DFT results

Task: estimate the DFT-HSE06 result for the Cr₄SnS₈(0 0 1) surface (F4̄3m) (film thickness 10.0 Å).
Answer: net magnetic moment 0.92 μB per atom

Q: What does vdW-DF-cx give for a (110) film of VRu (≈13 Å thick, Ru → Pt substitution at the outermost Ru sites)?
A: The density of states within about 0.2 eV of the Fermi level is 1.088 states/eV per atom.

Task: estimate the DFT-r2SCAN result for the TaNiGe(0 1 0) surface (Pnma) (film thickness 5.6 Å).
Answer: mean distance to the nearest neighbour 2.415 Å, distance between the film's outermost nuclei 4.383 Å and shortest distance between two atoms 2.320 Å

Q: What does DFT-PBEsol give for Ta₂V₃Mo (R3̄m)?
A: The volume is 15.1 Å³ per atom.